Simulation summary

Formula & Symmetry & Theory & Remark & E$_{f}$ [eV/atom] \\
\hline
VO$_{2}$At & No. 63 & rVV10 & - & -1.92 \\
SrLaPd2Sb2 & P-3m1 & AM05 & - & -1.01 \\
ZrZnBi & No. 139 & PET-OMat-S (machine-learned potential) & - & -0.24 \\
SrMgAg2Zn2 & P-3m1 & OFR2 & - & -0.22 \\
CuSiPS & No. 160 & WC & doubtful: it includes the strain energy of another functional's geometry & -0.37 \\
NbV3Ni4 & I4mm & RPA@r2SCAN & - & -0.13 \\
NiAuTe & No. 129 & DFT-HSE06 & - & -0.04 \\
TaRh & No. 123 & MS2 & doubtful: it includes the strain energy of another functional's geometry & -0.47 \\